Calculations on Sr2InGa3S8 [P222] with DFT (LDA) (remark: doubtful: it includes the strain energy of another functional's geometry) yield an energy of mixing from SrIn2S4 and SrGa2S4 in the I422 structure of 6.923 meV/atom.